clean NiSi(010) (Pnma setting, b the shortest axis), surface Si atom (bonded to 4 Ni and Si, and to Cl and W of the adsorbate; 0.2 Å above the adsorbate-free surface's top heavy atom) beside intact adsorbed WOCl4, θ = 0.89 nm⁻²
functional: PBEsol ΔSCF on r2SCAN+rVV10 geometries
remark: its lab check passed, but had no case like this; the thin slab distorts; the surface is metastable, as it has a lower form; at best metastable, as a reacted form is lower
Si 2p3/2 core-electron binding energy (CEBE) from EF on a scale anchored to one measured line: 99.87 eV
XPS chemical shift of Si 2p3/2 from the substrate component: 0.10 eV

dissociative electron attachment to gas-phase TaF4(NH2) yielding F⁻ and TaF3(NH2)
functional: r2SCAN-D4//ωB97X-D3(BJ)
remark: not checked against measurements
reaction threshold energy from thermochemistry at 0 K: 3.04 eV

the gas-phase dissociative ionization e⁻ + Sn(O2CH)2 → Sn(O2CH)⁺ + O2CH + 2 e⁻
functional: PBE0-D3(BJ)//ωB97X-D3(BJ)
remark: not checked against measurements
reaction threshold energy from thermochemistry at 0 K: 11.00 eV

KCu4As2 [R-3m], r2SCAN structure
functional: r2SCAN + Boltzmann transport with a constant mean free path
remark: this method missed its lab check; the mean Hall coefficient's sign depends on the scattering that is assumed; so anisotropic that a polycrystal's value can lie far from the mean; numerically unsure, as it hardly conducts in one direction
weak-field ordinary Hall coefficient at 295 K with the magnetic field along the a axis: 16.9 ×10⁻¹⁰ m³/C
low-field ordinary Hall coefficient RH at 295 K for B ∥ c: 5.12 ×10⁻¹⁰ m³/C
ordinary ⟨RH⟩ (295 K, B → 0, orientation average): 13.0 ×10⁻¹⁰ m³/C

gaseous TiH3⁺, triplet, rearranged, cation of: titanium trihydride
functional: ωB97X-D3(BJ)
zero-point energy: 0.514 eV

WH6 → WH5 + H (gas phase)
functional: B2GP-PLYP-D3(BJ)//ωB97X-D3(BJ)
remark: not checked against measurements
bond dissociation energy at 0 K: 2.69 eV

fcc Ni, substitutional Re impurity
functional: RPBE
remark: this method missed its lab check
formation energy change ΔE_form for a -1.5% hydrostatic change in cell volume: 69 meV
formation energy change ΔE_form for a +1.5% hydrostatic change in cell volume: -63 meV
formation energy shift under -2% in-plane biaxial strain on (111): 144 meV
formation energy shift under +2% in-plane biaxial strain on (111): -105 meV
strain-induced shift in formation energy, uniaxial stress along [100], ε = -1%: 13 meV
strain-induced shift in formation energy, uniaxial stress along [100], ε = +1%: -12 meV

fluorinated monoclinic HfO2(-111), with 18.3 F per nm², reaction HfI* + 3 F* → Hf vacancy + HfF3I(g) at a top Hf atom (originally bonded to already come out onto the surface, 6.3 Å from its site, and has 6 F), in a rebuilt form of the surface, 1.31 nm² cell
functional: r2SCAN+rVV10
remark: not checked against measurements; the surface has many rebuilt forms, and lower ones may exist; the surface is metastable, as it has a lower form
desorption energy (E_des) of the etch product: 2.80 eV